Computed values

reaction Ir(EtCp)* → Ir* + (EtCp)* on Ir(211) by rev-vdW-DF2 (remark: the saddle has no imaginary mode on a rigid slab; the barrier may be too low, as DFT didn't follow the whole path; a much lower path may exist) → Ir-C distance in the transition state (breaking bond) 2.45 Å, net Bader charge on the adsorbate in the transition state -0.15 e, zero-point correction to the forward barrier -0.13 eV
the reaction Ir(CH2CHCH2)(CO)* → Ir(CH2CHCH2)* + CO* on Al/Ir-terminated IrAl(110) by rev-vdW-DF2 → Ir-C distance in the transition state (breaking bond) 2.41 Å, magnitude of the transition state's imaginary frequency (rigid slab) 139 cm-1, net Bader charge on the adsorbate in the transition state -0.84 e, zero-point correction to the forward barrier -0.01 eV
Ir(CH2CHCH2)(CO)* → Ir(CH2CHCH2)* + CO* on Si-terminated IrSi(011) (lattice parameters b < a < c) by rev-vdW-DF2 (remark: the barrier may be too low, as DFT didn't follow the whole path) → Ir-C distance in the transition state (breaking bond) 2.78 Å, magnitude of the transition state's imaginary frequency (rigid slab) 49 cm-1, net Bader charge on the adsorbate in the transition state -0.60 e, zero-point correction to the forward barrier -0.02 eV